Computed values

Calculations on a complex of S incorporated on the As sublattice and a Ga monovacancy in zinc-blende GaAs in F-43m, cubic (charge 0, spin 1, about Cs symmetry, nucleus: As with 4 Ga at 2.45 to 2.48 Å, 4.11 Å from the atom with the most spin, mean of 2 alike) with HSE06 (remark: the ground state is unsure; the isotropic part lacks core polarization; in a test radical the isotropic part was over 25% off the all-electron value) yield an isotropic hyperfine coupling to arsenic-75 of 14.0 MHz and an axial hyperfine interaction parameter b for ⁷⁵As (where A∥ = a + 2b) of 8.10 MHz.
With r2SCAN on HSE06 geometries, we obtain for a complex of As incorporated on the N sublattice and Ca incorporated on the Ga sublattice in wurtzite GaN in P63mc, hexagonal (charge 0, spin 1/2, about C3v symmetry, nucleus: As with 3 Ga at 2.28 Å and 1 Ca at 2.63 Å, part of the defect and with the most spin) (remark: the isotropic part lacks core polarization; in a test radical the isotropic part was over 25% off the all-electron value) an isotropic hyperfine coupling to arsenic-75 of 14.6 MHz and an axial hyperfine interaction parameter b for ⁷⁵As (where A∥ = a + 2b) of 222 MHz.
Calculations on As incorporated on the Ga sublattice in beta-Ga2O3 in C2/m, monoclinic (charge +1, spin 1/2, on the Ga site with 4 O at a mean 1.84 Å, about Cs symmetry, nucleus: As with 4 O at 1.77 to 1.92 Å, part of the defect and with the most spin) with PBEsol on HSE06 geometries (remark: this charge is never the stable one; the isotropic part lacks core polarization; in a test radical the isotropic part was over 25% off the all-electron value) yield an isotropic hyperfine coupling to arsenic-75 of 4232 MHz and an axial hyperfine interaction parameter b for ⁷⁵As (where A∥ = a + 2b) of 41.6 MHz.